1. α-quartz SiO₂(0001), fully dehydroxylated, Si–O–Si bridged, etch step (*O)3SiF + HF(g) + H2O(g) → (*O)2SiF2 + *OH + H2O(g) (HF breaking the Si-O back bond, with H2O as the proton's relay; once the site has reacted with 1 HF), simulation box with 1.44 nm² in-plane area: RPBE//r²SCAN+rVV10 (remark: r2SCAN+rVV10 missed its lab check on barriers; a better way to the gas may need less) overall barrier (largest rise from any state to a later one, desorption included) 0.83 eV
2. Cd-S bond breaking by HF(aq) in CdS modeled as a Cd(OH)(H₂O)₂-SH cluster, 3 additional explicit H₂O, etchant at 1 mol L⁻¹, alternative pathway (direct, no adduct) rather than the lowest found: ωB97M-V/C-PCM//B3LYP-D4 (remark: this method missed its lab check; the metal has fewer neighbors than in many solids, so may react far more easily than its film; the metal may hold too few waters; ωB97M-V's barriers on metals are below measured ones) Gibbs energy barrier at 25 °C (largest rise from the reactants or any minimum reached first) 69.9 kJ/mol
3. pristine Si(100) in the p(2×2) asymmetric-dimer structure, one impact of a neutral 25 eV Ar atom, incident at 30° from the normal, on a line that passes 0.69 Å from Si at the top and 1.27 Å from Si 1.4 Å below the top, slab at 0 K: r²SCAN+rVV10 on r²SCAN geometries (remark: not checked against measurements; not converged with the k-mesh; one trajectory, not a mean) lasting energy change (of the relaxed slab and whatever left it, at rest, over the untouched slab and the free projectile) 3.01 eV
4. lone Nb adatom at a square-microfaceted A step on Co(0001): RPBE distance to the nearest Co atom (at the step's foot) 2.37 Å, Bader charge (at the step's foot) 0.77 e, magnitude of its Hirshfeld spin moment (at the step's foot) 1.04 μB
5. In-Zn-O in the amorphous phase (In:Zn at. ratio 1:2), Zn atom (bonded to 5 O; to 4 O without the defect; 2.31 Å from the defect) at an O vacancy (charge +2; the missing O was bonded to 1 In and 3 Zn; nearest metals Zn at 1.9 Å, Zn at 2.3 Å, In at 2.3 Å, Zn at 2.6 Å and Zn at 2.9 Å): r2SCAN (remark: not checked against measurements; a learned potential made the glass; without the cell's charged background, about 0.2 eV higher per unit of positive charge; with the core hole its sign may differ) initial-state Zn 1s binding-energy shift (relative to its element's mean in the defect-free film) 0.24 eV, initial-state Zn 1s binding-energy shift (relative to the same atom without the defect) -0.09 eV
6. the gas-phase dissociation TaCl4(OSiH3) → TaCl3(OSiH3) + Cl: CCSD(T)//ωB97X-D3(BJ) (remark: not checked against measurements) bond dissociation energy at 0 K 3.85 eV
7. oxygen vacancy in amorphous indium–gallium–zinc oxide (In:Ga:Zn atomic ratio 1:1:4), number of atoms: 156, sample index: 4: HSE06 + transition-state theory with r²SCAN prefactors (remark: a learned potential made the glass; not checked against measurements; corrected for the glass's own relaxation) log10 of the diffusivity's Arrhenius prefactor in cm²/s (charge +2, 100 to 400 °C) -1.5
8. transition-state structure of the silylation Hf(N(CH₃)₂)4 + SiH₂Cl₂ = Hf(N(CH₃)₂)3(SiHCl₂) + HN(CH₃)₂ in the gas phase, step 1 of the 2-step path with 2S+1 = 1: ωB97X-D3(BJ) Hf-N distance (bond that the reaction breaks) 2.18 Å, Hf-N Mayer bond order (bond that the reaction breaks) 0.65, H-Si distance (bond that the reaction breaks) 1.86 Å, H-Si Mayer bond order (bond that the reaction breaks) 0.76, Hf-Si distance (bond that the reaction forms) 4.28 Å, Hf-Si Mayer bond order (bond that the reaction forms) 0.04
9. 6-layer stack of BN in Ab Bc Ca Bc Ab Bc stacking, stacking sequence read from the bottom up, capital letters denote anions: optB86b-vdW (remark: not checked against measurements; this method probably binds layers somewhat too strongly) interlayer binding energy (per interface) 25.66 meV/Å²
10. orthorhombic HfO₂ [No. 29], Ta–H defect pair (Ta_Hf–Hᵢ), lowest formation energy configuration for each q: r2SCAN (remark: not checked against measurements) transition level above valence band (0/-1) 4.07 eV, pressure coefficient of the transition level's height above the valence band (0/-1) 22 meV/GPa, pressure coefficient of the transition level's depth below the conduction band (0/-1) -10 meV/GPa
11. CH₂CHCHCH₂* + O* → CH₂CHCHCH* + OH* step on the (100) surface of Ir: harmonic transition-state theory on rev-vdW-DF2 (remark: this method missed its lab check on barriers) log10 of the forward rate constant in s⁻¹ (200 °C, per site at unit coverages) 4.3, log10 of the forward rate constant in s⁻¹ (300 °C, per site at unit coverages) 5.7, log10 of the forward rate constant in s⁻¹ (400 °C, per site at unit coverages) 6.7, log10 of the backward rate constant in s⁻¹ (300 °C, per site at unit coverages) 3.3
12. Al(CH3)3 adsorbed on Ru(10-15) precovered with 1.8 acac per nm², 1.69 nm² cell, acac: acetylacetonate: rev-vdW-DF2 net Bader charge on the adsorbate 0.60 e, work function change on adsorption -0.01 eV, highest harmonic wavenumber of the adsorbate 3048 cm-1